Calculated properties

Compound & Case & Theory & Remark & BE(W 4f7/2) relative to the Fermi edge with single-line experimental calibration [eV] & XPS chemical shift of W 4f7/2 from the substrate component [eV] \\
\hline
clean W(110) & surface W atom (bonded to 10 W, and to Co of the adsorbate; level with the adsorbate-free surface's top heavy atom; one of 3 alike) beside the adsorbed product of the step Co(C5H5)(CO)* → Co(C5H5)* + CO* (earlier: CoCp(CO)2 dissociates at its bond to CO), coverage 0.88 per nm² & RPBE ΔSCF on r2SCAN+rVV10 geometries & its lab check passed, but had no case like this; the product may have lower forms & 31.19 & -0.21 \\